1. gaseous SbH2(OtBu), name: (tert-butoxo)dihydridoantimony: ωB97X-D3(BJ) Sb–H distance (center to ligand) 1.714 Å, antimony–oxygen distance 1.951 Å, H–Sb–H angle 90 °, smallest angle between Sb–H and Sb–O bonds at the same Sb atom 98 °, maximum H-Sb-O angle 99 °